Within HSE06 hybrid DFT, a neutral Se vacancy (site 4 of 4) in Mo3VSe8 (P-6m2) (36-atom cell) is found to have a total spin moment per cell of 3.041 μ_B and a maximum site-projected spin moment of 1.271 μ_B.

Within GAM, chlorine substituting for sulfur (site 2 of 5) in ordered Mg0.2Cd0.8S (Cm, #8) (sublattice concentration 1/15) (remark: doubtful: the moment doesn't fit the electron count, so bands are partly filled on this k-mesh) is found to have a total spin moment per cell of 0.540 μ_B and a maximum site-projected spin moment of 0.023 μ_B.

Platinum substituting for copper in CuC2N3 (Cmcm, #63) (sublattice concentration 1/6) was studied in PBE0 (remark: doubtful), where its total spin moment per cell equals 0.500 μ_B and its maximum site-projected spin moment equals 0.127 μ_B.

Iron substituting for aluminum in τ-MnAl (sublattice concentration 1/16) was studied in HSE06 hybrid DFT (remark: doubtful), where its total spin moment per cell equals 57.88 μ_B.

Within r2SCAN meta-GGA, Sn substituting for In in Li2AgInCl6 (R3) (1 in 4) is found to have a total spin moment per cell of 1 μ_B and a maximum site-projected spin moment of 0.284 μ_B.

Cadmium substituting for silicon in reidite (ZrSiO4) (sublattice concentration 1/8) was studied in rSCAN, where its total spin moment per cell equals 2 μ_B and its maximum site-projected spin moment equals 0.221 μ_B.

A neutral Zn-on-V antisite in VZn7 (Fm-3m) (32-atom cell) was studied in HSE06 hybrid DFT (remark: doubtful), where its total spin moment per cell equals 8.217 μ_B.

Nickel substituting for gallium in wolframite-type GaTaO4 (dopant: Ni, 12.5%) was studied in r²SCAN+rVV10, where its total spin moment per cell equals 3 μ_B and its maximum site-projected spin moment equals 2.020 μ_B.

N substituting for O (5-fold site) in Na2UO4 (Pbam) (6.25% N) was studied in DFT (PBEsol), where its total spin moment per cell equals 1 μ_B and its maximum site-projected spin moment equals 0.289 μ_B.

Within r2SCAN meta-GGA, nitrogen substituting for oxygen in CaOF (C2/m, #12) (dopant: N, 25%) is found to have a total spin moment per cell of 1 μ_B and a maximum site-projected spin moment of 0.392 μ_B.

Within r2SCAN meta-GGA, Ge substituting for Al in MnIr3Al2 (P-3m1) (1 in 12) (remark: doubtful) is found to have a total spin moment per cell of 26.06 μ_B.

Within HSE06 hybrid DFT, a neutral cobalt-on-rhodium antisite defect (next to 2 Co and 10 Rh) in Rh7Co (Fm-3m, #225) (32 atoms/cell) (remark: not the ground state; doubtful) is found to have a total spin moment per cell of 13.72 μ_B.